## film of RbHoS$_{2}$(0001) on indium phosphate (010)
r²SCAN+rVV10 with HSE06 band edges results
remark: 4f levels left out
valence offset (film less substrate): 3.91 eV
conduction offset (film less substrate): 2.54 eV

## Pbcm PbO(100) on Fm-3m Rb2S(111)
r²SCAN+rVV10 with HSE06 band edges results
valence offset (film less substrate): -1.35 eV
conduction offset (film less substrate): -1.41 eV

## film of magnesium dititanate (001) on magnesium titanate (10$\bar{1}$4), coincidence cell 3
r²SCAN+rVV10 with HSE06 band edges results
valence offset (film less substrate): 0.677 eV
conduction offset (film less substrate): -0.139 eV

## film of rhombohedral indium monoselenide (0001) on beryllium sulfide (110), coincidence cell 2
r²SCAN+rVV10 with HSE06 band edges results
valence offset (film less substrate): 1.48 eV
conduction offset (film less substrate): -1.47 eV